First-principles data

| Crystal | System | Functional | Remark | Result |
|---|---|---|---|---|
| θ-CuAl2(001) (Al-terminated)/WC-type TaN(0001) (Ta-terminated) CSL interface with Ru in place of Cu | solute coverage 1 atom per 1.08 nm², 3:15 coincidence cell, 15° rotation, TaN strained 0.1% and -3.7% | RPBE | not checked against measurements; an idealized interface, with no sites tried inside the TaN | segregation energy from a substitutional site in bulk CuAl2 (negative if bound) (most stable site) -0.56 eV |
| Ge_Cu at the (211) twin boundary in θ-CuAl2 | solute swapped for a Cu atom 0.5 Å from the plane of the boundary, one per 0.74 nm² of boundary area | r²SCAN | not checked against measurements | segregation energy from a substitutional site in bulk CuAl2 (negative if bound) -0.10 eV |